First-principles data

RPBE ΔSCF on r2SCAN+rVV10 geometries run on clean (110)-oriented NiAl surface, surface Ni atom (bonded to 6 Al and 4 Ni, and to Mo of the adsorbate; 0.3 Å below the adsorbate-free surface's top heavy atom) beside intact adsorbed MoCl5, 1.08 nm⁻² coverage (remark: its lab check passed, but had no case like this; may be in another magnetic state) finished: nickel 2p3/2 electron binding energy below the Fermi level after calibration against a single experimental peak = 852.38 eV, EB(Ni 2p3/2) − EB(substrate Ni 2p3/2) = -0.49 eV
RPBE ΔSCF on r2SCAN+rVV10 geometries run on NiSi(010) (clean surface, Pnma indexing, b = shortest axis), surface Ni atom (bonded to 4 Si, and to Cl of the adsorbate; 0.1 Å above the adsorbate-free surface's top heavy atom) beside reacted PCl3 (split into Cl2P (on Ni and Si) and Cl (on Si)), 0.89 nm⁻² coverage (remark: its lab check passed, but had no case like this; the thin slab distorts; the surface is metastable, as it has a lower form; its calibration, in a metal, may not carry over; other products may be lower) finished: nickel 2p3/2 electron binding energy below the Fermi level after calibration against a single experimental peak = 852.80 eV